Calculated properties

We ran DD-r²SCAN on W(Ga) in β-Ga2O3 in No. 12 (most stable geometry for each charge state) (remark: not checked against measurements) and found that its double donor level (+2/+1) above Ev is 3.53 eV, its pressure coefficient of the energy separation from the VBM up to the (+2/+1) level is 4 meV/GPa and its pressure coefficient of the (+2/+1) transition level relative to the conduction band, as depth below the CBM is 40 meV/GPa. We ran PBE0-D3(BJ)//ωB97X-D3(BJ) on the gas-phase dissociative ionization e⁻ + TiF4(NMe3) → TiF4⁺ + NMe3 + 2 e⁻ (remark: not checked against measurements) and found that its 0 K thermochemical limit for the reaction is 15.21 eV. When gaseous Rh(Me-amd)(CO)2⁻ (doublet, anion of: dicarbonyl(N,N'-dimethylacetamidinato)rhodium) is calculated with ωB97X-D3(BJ), the minimum Rh–N distance between central atom and ligand is 2.257 Å, the largest Rh–N separation between centre and ligand is 2.267 Å, the r(Rh-C) (center to ligand) is 1.843 Å, the bond angle ∠(C–Rh–C) is 94 degrees, the C-Rh-N bond angle (min.) is 106 degrees and the largest carbon–rhodium–nitrogen bond angle is 155 degrees. When an inhibitor layer of benzenethiol (bound by PhSH + OH* → C6H5S* + H2O) on a-Al2O3 with a surface OH coverage of 7.2 per nm² (slab cell with a surface area of 1.11 nm²) is calculated with r²SCAN+rVV10 (remark: this method missed its lab check on layers' densities and losses; one patch of a glass that a learned potential made; the full layer is unfavourable at 200 °C and 100 Pa; the slab has a lower form), the saturated surface coverage, with filling stopped when sites run out or the energy gain per further molecule is more than 0.6 eV below that of the first is 2.7 molecules per nm².